Simulation summary

r2SCAN meta-GGA gives Bi on Si's site next to interstitial C in diamond cubic Si [Fd-3m] (charge +1) (remark: such values missed their lab check; one k-point can split like atoms by about 0.3 eV; the frozen core may make Si's shifts 10 to 20% too large) a Si 2p initial-state CLS (binding-energy scale, perfect-crystal reference) of one atom at a distance of 1.3 Å from the defect centre of 0.66 eV, a Si 2p initial-state CLS (binding-energy scale, perfect-crystal reference) of one atom at a distance of 2.1 Å from the defect centre of 0.81 eV, a Si 2p initial-state CLS (binding-energy scale, perfect-crystal reference) of one atom at a distance of 3.0 Å from the defect centre of 0.14 eV, a Si 2p initial-state CLS (binding-energy scale, perfect-crystal reference) of one atom at a distance of 3.1 Å from the defect centre of 0.14 eV, a Si 2p initial-state CLS (binding-energy scale, perfect-crystal reference) of one atom at a distance of 3.4 Å from the defect centre of 0.24 eV and a Si 2p initial-state CLS (binding-energy scale, perfect-crystal reference) of one atom at a distance of 3.5 Å from the defect centre of 0.23 eV.
r2SCAN meta-GGA predicts that a pair made of oxygen-site sulfur and oxygen-site sulfur in α-quartz SiO2 [P3_221] (defect charge of 0) (remark: such values missed their lab check; the frozen core may make Si's shifts 10 to 20% too large) has a Si 2p initial-state CLS (binding-energy scale, perfect-crystal reference) of one atom at a distance of 2.1 Å from the defect centre of 0.06 eV, a Si 2p initial-state CLS (binding-energy scale, perfect-crystal reference) of one atom at a distance of 2.3 Å from the defect centre of 0.00 eV, a Si 2p initial-state CLS (binding-energy scale, perfect-crystal reference) of one atom at a distance of 2.6 Å from the defect centre of 0.08 eV and a Si 2p initial-state CLS (binding-energy scale, perfect-crystal reference) of one atom at a distance of 3.7 Å from the defect centre of 0.01 eV.